At the HSE06 hybrid DFT level, Sn₄O₂F₂IBr (Cmm2) (remark: doubtful: it includes the strain energy of another functional's geometry) shows a formation energy referenced to the Cmme phases of Sn₂OFBr and Sn₂OFI of 1.919 meV atom⁻¹. At the r2SCAN meta-GGA level, CaAlF₆ (Fm3̄m) ([111] axis strained uniaxially by +1.5%) shows a lowest zone-centre optic mode frequency (negative when imaginary) of 36.95 cm-1.